Calculated properties

BaAl<sub>3</sub>Si (barium aluminum silicide) in I4mm by GGA-PBEsol → density of electronic states g(E) within roughly 0.4 eV on either side of the Fermi level 0.387 states/eV per atom, isotropic shear modulus μ (Hill approximation) 34.87 GPa, polycrystalline Young's modulus (Hill) 87.54 GPa, elastic stiffness c11 82.54 GPa, elastic stiffness c12 38.11 GPa, elastic stiffness c13 51.49 GPa